Calculated properties

* Cu₄SeO (P-43m): r²SCAN0 (remark: doubtful: the cell and its end members may not have kept one structure) mixing energy relative to Cu₂O and Cu₂Se in the Pn-3m structure -1.014 meV per atom